When orthorhombic copper oxychloride (Cu<sub>2</sub>(OH)<sub>3</sub>Cl) in Pnma, #62 is calculated with r²SCAN, the energy above the convex hull is 0.0 meV/atom, the cohesive energy (E<sub>coh</sub>) is 3.65 eV atom⁻¹ and the ρ is 3.77 g/cm³. Experimentally, Cu2(OH)3Cl (Pnma) has a density of 3.77 g/cm³ (atacamite, specific gravity).